Calculated properties

the Σ9 (114)[1-10] symmetric tilt grain boundary in bcc W (loaded normal to the GB at 0 K, lateral dimensions fixed, 34-site bicrystal, minimum width 4.5 Å, GB spacing 13 Å, 520 eV cutoff, strain relative to the clean bicrystal length, tension positive) was studied in r2SCAN, where its normal stress under 0% tensile strain equals -0.1 GPa, its normal stress under 3% tensile strain equals 11.6 GPa, its normal stress under 6% tensile strain equals 21.3 GPa, its normal stress under 9% tensile strain equals 28.8 GPa, its normal stress under 12% tensile strain equals 33.5 GPa and its normal stress under 13.5% tensile strain equals 34.2 GPa.
the Σ3 (111)[1-10] symmetric tilt grain boundary in bcc Mo (loaded normal to the GB at 0 K, lateral dimensions fixed, 30-site bicrystal, minimum width 4.5 Å, GB spacing 14 Å, 450 eV cutoff, strain relative to the clean bicrystal length, tension positive) was studied in PBEsol (remark: not fully relaxed), where its normal stress under 23.25% tensile strain equals 27.5 GPa and its normal stress under 24% tensile strain equals 25.2 GPa.